First-principles data

* VZnInF6 in P312: PBEsol+U net magnetic moment 0.2 μB/atom
* KOsF6 in R-3, (11-20) surface, 11.3 Å film: vdW-DF-C09 net magnetic moment 0.4 μB/atom
* CoTi4Zr in P4/mmm, (101) face, film 11.4 angstroms in thickness: r2SCAN net magnetic moment 0.0 μB/atom
* VHf2Se3Te3 in Cm, isolated sheet, number of layers: 2: rVV10 net magnetic moment 0.2 μB/atom
* ZnIrCrTi in F-43m, (110) face, film 10.7 angstroms in thickness: LDA net magnetic moment 0.6 μB/atom
* Ni3Pt3Co in R3m, (11-20) face, film 6.6 angstroms in thickness: r2SCAN net magnetic moment 0.8 μB/atom
* MnFePt2Ni7 in Cm: r2SCAN net magnetic moment 1.2 μB/atom
* CeTeCl in P4/nmm, (100) surface, 6.6 Å film: PBEsol net magnetic moment 0.3 μB/atom